| Compound | Symmetry | Method | Remark | Mixing energy relative to CdIn2O4 and CdSc2O4 in the Fd-3m structure [meV per atom] |
|---|---|---|---|---|
| Cd2ScIn3O8 | R-3m, #166 | CAM-B3LYP | doubtful: it includes the strain energy of another functional's geometry | 14.84 |